Calculated properties

1. monoclinic ZrO2 (P21/c), Al on Zr's site next to Cl on O's site, charge -1, spin 1/2, on the O site with 3 Zr at a mean 2.09 Å, about C1 symmetry, nucleus: Zr with 7 O at 2.05 to 2.30 Å, 3.29 Å from the atom with the most spin: PBEsol on HSE06 geometries (remark: hardly checked against measurements for such a metal; much of the isotropic part may be the PAW potential's error; the isotropic part is numerically unsure by about 3 MHz; the orbital term is left out, and may be large; the isotropic part lacks core polarization) isotropic ⁹¹Zr HFCC 8.76 MHz
2. wurtzite aluminum nitride, Hf on the Al site adjacent to Zr on the Al site (HfAl–ZrAl), charge -1, spin 1/2, about Cs symmetry, nucleus: Zr with 5 N at 2.11 to 2.67 Å, part of the defect and with the most spin: DD-PBE0 on HSE06 geometries (remark: hardly checked against measurements for such a metal; much of the isotropic part may be the PAW potential's error; the isotropic part is numerically unsure by about 3 MHz; the orbital term is left out, and may be large; the isotropic part lacks core polarization) isotropic ⁹¹Zr HFCC 5.31 MHz
3. zircon-type ZrSiO4, oxygen–silicon divacancy (VO–VSi), charge -1, spin 1/2, about C1 symmetry, nucleus: Zr with 8 O at 2.00 to 2.40 Å, 2.15 Å from the atom with the most spin: DD-PBE0 on HSE06 geometries (remark: this charge is never the stable one; the isotropic part is numerically unsure by about 3 MHz; the isotropic part lacks core polarization) isotropic ⁹¹Zr HFCC -3.56 MHz
4. HfZrO4 (Pc), Si on Hf's site next to interstitial O, polar orthorhombic phase, Hf and Zr in alternate (001) planes, charge -1, spin 1/2, about C1 symmetry, nucleus: Zr with 8 O at 2.13 to 2.45 Å, 2.29 Å from the atom with the most spin: PBEsol on HSE06 geometries (remark: this charge is never the stable one; the isotropic part is numerically unsure by about 3 MHz; the isotropic part lacks core polarization) isotropic ⁹¹Zr HFCC 9.22 MHz